First-principles data

Crystal	Space group	Functional	Cell volume per atom [A^3/atom]
ZrSc₂P₃	Pnma	DFT (r2SCAN)	18.6
Sc₂NiBaS₄	Cmcm	DFT (r2SCAN)	20.1
Ga₂ScLa	Fm3̄m	DFT (r2SCAN)	22.9
Al₆AgCu₅	P2/m	DFT (r2SCAN)	13.6
Co₂ZnCl₆	C2/c	r2SCAN+U+rVV10	24.5
ZnK₂PH	P2₁/m	DFT (r2SCAN)	24.3
CaVRh2	P4/mmm	DFT (r2SCAN)	16.6
Os₃IrK₂O₁₂	C2	DFT (r2SCAN)	14.3
RhPt7Cu4	P-3m1	DFT (r2SCAN)	14.1
BeN₆O₁₄	Fdd2	r2SCAN+rVV10	11.4
ZnCu₂F₆	Pnnm	DFT (r2SCAN)	12.0
Ga₁₂CoY₄	Im3̄m	DFT (r2SCAN)	18.2